Calculated properties

TASK on r2SCAN+rVV10 geometries predicts that 2H-MoS2 (P63/mmc) with Nb on 2% of the Mo sites (3.7×10²⁰ cm⁻³) (bulk layered crystal, periodic array of neutral dopants, at the undoped r2SCAN+rVV10 lattice, no spin-orbit coupling) (remark: the same calculation in HSE06 missed its lab check) has a hole optical mass in the jellium-doped pure host at equal carrier density of 0.753 m_e and an unscreened free-carrier plasma energy of the dopant-free host under p-type jellium doping to the same carrier concentration of 0.822 eV. r2SCAN on HSE06 geometries gives the (C_{O}–As_{Si}) defect complex in α-quartz SiO2 [P3221, No. 154] (charge 0, spin 1/2, about C1 symmetry, nucleus: As with 2 O at 1.79 to 1.80 Å and 1 C at 1.89 Å, part of the defect, 1.89 Å from the atom with the most spin) (remark: the isotropic part lacks core polarization; in a test radical the isotropic part was over 25% off the all-electron value) a ⁷⁵As isotropic hfcc of -3.83 MHz and a b(⁷⁵As) (anisotropic hf term, A∥ = a + 2b) of -18.3 MHz. HSE06-D3(BJ)//r2SCAN+rVV10 predicts that the reaction Y* + 3 F* + 3 HNMe2(g) → Y vacancy + Y(NMe2)3(g) + 3 HF(g) at a top Y atom (originally bonded to 8 F) on YF3(010) (1.66 nm² cell) (remark: r2SCAN+rVV10 missed its lab check on which materials etch) has an overall ΔE per removed atom of 10.16 eV. r2SCAN with a full core hole predicts that an O atom (of a hydroxyl; neighbours Zn at 1.87 Å (which has 4 O), Zn at 1.93 Å (4 O); H at 0.989 Å; 0.99 Å from the defect) at interstitial H (charge +1; as a hydroxyl; nearest metals Zn at 2.4 Å, Zn at 2.5 Å, Zn at 2.7 Å, In at 3.1 Å and Ga at 3.4 Å) in low-density amorphous InGaZnO4 (5.53 g/cm³) (remark: such values missed their lab check; a learned potential made the glass; includes a lasting rearrangement of the glass) has an E_onset(with defect) − E_onset(without defect) for the same atom's O K-edge absorption of 1.48 eV and an O K-edge NEXAFS centroid shift referenced to the same atom without the defect of 1.11 eV. ωB97M-V//ωB97X-D3(BJ) gives the gas-phase dissociative electron attachment e⁻ + SiMe(OMe)3 → Si(OMe)3 + CH3⁻ (remark: not checked against measurements) a reaction threshold energy from thermochemistry at 0 K of 4.18 eV. r2SCAN-D4//ωB97X-D3(BJ) gives gaseous Ta(OMe) (name: methoxotantalum) (remark: the singlet is spin-contaminated, so the true gap is probably about twice this) an electronic energy difference (singlet minus triplet) of 0.07 eV. r2SCAN+rVV10 with HSE06 band edges gives Ru_{As} in monoclinic As2Te3 (on the 4i site with 6 Te neighbours at a mean 2.87 Å, in the growth that favours it most, with chemical potentials relative to the elements of -1.46 eV for Ru and -0.02 eV for As) (remark: the defect may not keep this charge in a larger cell; not checked against measurements) a charge-state +2 formation energy (E_F at the VB maximum) of 1.48 eV and a charge-state +1 formation energy (E_F at the VB maximum) of 1.19 eV. HSE06 on r2SCAN geometries predicts that an In atom (bonded to 4 O; 3.31 Å from the defect) at an O vacancy holding one H (charge +1; as H on metal; the missing O was bonded to 4 In; nearest metals In at 2.0 Å, In at 2.3 Å, In at 2.6 Å, In at 2.6 Å and In at 3.5 Å) in a-In–Ga–Zn–O with cation ratio In:Ga:Zn = 4:1:1 (remark: such values missed their lab check, which had only other elements; a learned potential made the glass) has a ¹¹⁵In NMR quadrupolar coupling parameter C_Q of -162 MHz. ωB97M-V//ωB97X-D3(BJ) gives gaseous Ru(cyclo[CH2CHCHCHCHCH])(CO)3 a GS spin multiplicity of 2. hybrid DFT (HSE06) gives Ca_{i} in diamond cubic Si [Fd-3m, No. 227] (net spin 0 μB at charge +2 and 1 μB at charge +1) (remark: such barriers missed their lab check, and real ones can be far lower) a Marcus barrier height for electron trapping at the defect with charge +2 of 0.63 eV. scalar-relativistic MP2 gives an isolated pair of neutral Zr and Pt atoms (lowest electronic state found, spin-unrestricted) (remark: unlike r2SCAN's) a twice the total spin projection (2S_z) at 0.35 Å of 2, a twice the total spin projection (2S_z) at 1.6 Å of 0.00, a twice the total spin projection (2S_z) at 1.8 Å of 0.00 and a twice the total spin projection (2S_z) at 2 Å of 0.00. transition-state theory on r2SCAN+rVV10 predicts that the reaction HfCpCl3 → Hf(C5H5)Cl2* + Cl* (HfCpCl3 = trichloro(cyclopentadienyl)hafnium) on amorphous HfO2 with 6.7 OH per nm² (1.19 nm² cell, gas at 10 Pa) (remark: this method missed its lab check on sticking probabilities; one patch of a glass that a learned potential made) has a log10 of the forward prefactor in s⁻¹ at 250 °C, with the adsorbed state as the initial state of 12.5 and a log10 of the rate constant from the adsorbed state in s⁻¹ at 250 °C of 6.1. transition-state theory on ωB97M-V//r2SCAN+rVV10 predicts that the reaction C2H3O2* + H2O → AcOH + OH* at a full inhibitor layer of acetic acid (bound by AcOH + OH* → C2H3O2* + H2O; 3.9 per nm²) on amorphous Ta2O5 with 4.7×10¹⁴ OH/cm² (1.27 nm² cell, gas at 10 Pa) (remark: r2SCAN+rVV10 missed its lab check on layers' densities and losses; includes a rearrangement of the surface; one patch of a glass that a learned potential made; the reference surface relaxed to a lower form; the slab has a lower form) has an Arrhenius activation energy of the surface reaction starting from the adsorbed state at 250 °C of 0.22 eV and a log10 of the rate constant from the adsorbed state in s⁻¹ at 250 °C of 10.5. r2SCAN+rVV10 gives Sn adatom on freestanding h-BN (monolayer) with a four-atom pore, made by removing one N and its three neighbours, with each of the 6 rim atoms capped by a single H (at the transition state for passing through) a normal distance to the central plane of the 2D layer of 0.48 Å, a net Bader charge of Sn of 0.05 e, a site-projected moment of Sn (Hirshfeld scheme) of 0.00 μ_B, a spin moment of the whole cell (N↑ − N↓) of 0 μ_B, a shortest tin–hydrogen distance of 2.28 Å and a shortest tin–nitrogen distance of 2.44 Å. r2SCAN+rVV10 predicts that Si0.5Ge0.5(100)-(2×1), with one Cl on each dimer atom, after adsorbing 0.8 O per nm² (1.23 nm² cell) (remark: a rebuilt layer, which a real surface needn't reach; one random arrangement of the alloy) has a mean Bader charge per added oxygen atom bonded to 2 Si of -1.69 e and a mean length of the O-Si bonds formed by added O with Si coordination number 2 of 1.637 Å. ωB97M-V//ωB97X-D3(BJ) gives the gas-phase dissociation SiH(OEt)⁺ → SiH⁺ + OEt (remark: not checked against measurements; a structure keeps a stray imaginary mode) a ΔE of dissociation at 0 K of 4.07 eV. r2SCAN+rVV10 gives the reaction NH2(surface) + 1/2 F2(g) → F(surface) + 1/2 N2(g) + H2(g) on AlN(10-10), with one NH2 on each top Al and one H on each top N, after replacing 1.1 NH2 per nm² by F (0.93 nm² cell) (remark: not checked against measurements) an average reaction energy from zero to this coverage of -3.26 eV. DFT (PBEsol) predicts that P_{i} in CoSi [P213, No. 198] (remark: not checked against measurements; a host atom left its site as it relaxed; may not be converged with the cell's size) has a formation energy relative to the most stable P site in the extreme Co-rich limit, where a native defect has zero formation energy of 7.31 eV, a formation energy relative to the most stable P site in the extreme Si-rich limit, where a native defect has zero formation energy of 5.28 eV and a formation energy relative to the most stable P site, at the midpoint of the chemical potential range of 6.29 eV. ωB97M-V/SMD//B3LYP-D4 gives hydrolysis of Si(OSiH3)(OH)2–OSiH3 (a cluster mimicking SiO2) at the Si–O bond promoted by HF(aq) (3 further explicit waters, etchant at 1 mol/L, associative path) (remark: this method missed its lab check) a ΔG_RC relative to isolated reactants (T = 25 °C) of 21.7 kJ/mol, a first transition-state free energy referenced to the reactants at infinite separation (silicon–oxygen bond formation, 25 °C) of 62.8 kJ/mol, a ΔG of the first intermediate (adduct) vs. separated reactants at 25 °C of 61.2 kJ/mol, a Gibbs free energy of TS2 (3 H transfers) relative to the separated reactants at 25 °C of 89.9 kJ/mol, a free energy of intermediate 2 (an adduct) with respect to the isolated reactants at 25 °C of 87.3 kJ/mol and a Gibbs energy of the third reaction intermediate (adduct) minus the summed Gibbs energies of the individual reactants at 25 °C of 87.8 kJ/mol. DFT (PBEsol) gives CaPdPb [P-62m, No. 189] (r2SCAN structure) a specific Sharvin conductance, (0001) plane of 0.360 ×10¹⁵ S/m², a specific Sharvin conductance, (10-10) plane of 0.335 ×10¹⁵ S/m², a specific Sharvin conductance, (11-20) plane of 0.339 ×10¹⁵ S/m² and a specific Sharvin conductance, (10-11) plane of 0.387 ×10¹⁵ S/m². r2SCAN+rVV10 predicts that the band of the bend of OH bonded to two Al (the highest in wavenumber of 3 such; one mode per cell) at the reacting site after the step O-H* + Hf(OMe)4 → O-Hf(OMe)3* + MeOH on hydroxylated α-Al2O3(0001), with 15.3 bridging OH per nm² (1.4 nm² cell) (remark: not checked against measurements; the product may have lower forms) has an integrated IR absorption intensity per cell, polarised along the surface normal of 1.8 km/mol. r2SCAN + T-matrix and Boltzmann transport gives P on Ga's site in α-Ga2O3 [R-3c] (charge +2, no free-carrier scattering, 1e20 defects/cm³, averaged over directions) (remark: this method missed its lab check on dopants that give free carriers; the defect's scattering is probably a little low) a LTC at room temperature with the defect modelled solely by changes in interatomic force constants of 15.0 W m-1 K-1. LAK on r2SCAN geometries gives an O atom (bonded to 2 In and 2 Zn at 1.92 to 2.24 Å) in In-Zn-O in the amorphous phase (In:Zn at. ratio 1:3) (defect-free, quenched sample 2) (remark: such values missed their lab check; a learned potential made the glass) an oxygen-17 quadrupolar coupling C_Q of 1.88 MHz. harmonic transition-state theory on RPBE//rev-vdW-DF2 predicts that splitting of chemisorbed CH3CCH into adsorbed CH2CCH and a hydrogen adatom on Si-terminated NiSi2(111) has a log10 of the forward rate coefficient in s⁻¹ at 200 °C of 2.3, a log10 of the forward rate coefficient in s⁻¹ at 300 °C of 4.1, a log10 of the forward rate coefficient in s⁻¹ at 400 °C of 5.3, a 300 °C reverse rate constant per site at unit coverages, log10(k/s⁻¹) of 7.9 and a common logarithm of the reaction probability per molecule striking the surface from the gas at 300 °C of -5.8.